* As$_{2}$Ga$_{2}$Zn [P3]: r²SCAN+rVV10 magnetic moment per atom 0.00 μB/atom
* Cr$_{5}$MnN$_{3}$ [Cm]: PBEsol volumetric mass density 7.07 g/cc, energy relative to competing phases 19 meV/atom, N(E$_{F}$) 0.95 per eV per atom
* CaMn$_{3}$Sc$_{5}$ [P$\bar{1}$]: r2SCAN maximum magnetic moment on an individual atom 3.71 μB, magnetization 0.00 T, absolute DOS spin polarization at E$_{F}$ 0.00 %, energy by which FM order is favored over the best competing order -103 meV per magnetic atom
* BRu$_{4}$ [P6$_{3}$/mmc]: r2SCAN heat of formation -0.02 eV per atom
* HfMo$_{2}$O$_{6}$ [P4$_{2}$/mnm]: r2SCAN heat of formation -2.56 eV per atom
* As$_{2}$Se$_{4}$Zr$_{3}$ [Immm]: r²SCAN+D4 volume per atom 20.9 Å³ per atom
* GaIr$_{2}$Mn$_{4}$Ru [I$\bar{4}$m2], (1 1 2) facet: r2SCAN E$_{surf}$ 2.00 J m⁻²
* AgF$_{12}$Hg$_{2}$O$_{2}$Si$_{2}$Tl [P1], (1 1 1) facet: r2SCAN (remark: may be polar) E$_{surf}$ 0.41 J m⁻²
* La$_{2}$O$_{7}$W [Pnma]: r²SCAN+rVV10 heat of formation -2.83 eV per atom
* La2Zn2BN3 [Imm2]: r2SCAN volume per atom 16.4 Å³ per atom
* Al$_{4}$B$_{2}$Mo$_{3}$ [P$\bar{3}$m1]: r2SCAN magnetic moment per atom 0.00 μB/atom
* BiCa$_{2}$LiO [P4/mmm], (1 0 1) facet: r²SCAN+rVV10 E$_{surf}$ 0.85 J m⁻²